DFT results

reaction Ru(CH3)Cp(CO)2* + O* → Ru(CH2)Cp(CO)2* + OH* on Ru(0001) precovered with 10.1 O per nm², 1.59 nm² cell by RPBE//rev-vdW-DF2 (remark: the barrier may be too high, as the path starts above the reactants' lowest state; the clean surface's cell may differ in width; it binds differently on the clean surface) → ΔE_a,app (covered − clean), with gas-phase reference states 1.84 eV
dissociation of adsorbed NH3 into adsorbed NH2 and H on Rh(111) at an EtCp precoverage of 1.9 nm⁻², 1.57 nm² cell by rev-vdW-DF2 (remark: this method missed its lab check on clean surfaces' barriers; the clean surface's cell may differ in width) → ΔE_a,app (covered − clean), with gas-phase reference states 0.19 eV
reaction HI* → H* + I* on Mo(110) precovered with 1.1 PhMe per nm², 1.75 nm² cell by RPBE//rev-vdW-DF2 (remark: the clean surface was searched harder than the layer; the clean surface's cell may differ in width; the clean surface's value is doubtful) → ΔE_a,app (covered − clean), with gas-phase reference states 0.11 eV